With WC, we obtain for P substituting for S (site 2 of 2) in TiSnS2Se2 in P3m1 (25% P) a DOS near E_F (about ±0.4 eV) of 0.322 states/eV per atom. Calculations on a Sr-for-Ba substitution in BaHfCCl in R3m, rhombohedral (14.3% Sr) with revPBE yield a DOS near E_F (about ±0.4 eV) of 0.369 states/eV per atom. Calculations on TaWCN in Pmm2, orthorhombic with r²SCAN yield a DOS near E_F (about ±0.4 eV) of 0.079 states/eV per atom. Calculations on LiAgSnSbAs in Pmm2, orthorhombic with LDA yield a DOS near E_F (about ±0.4 eV) of 0.239 states/eV per atom.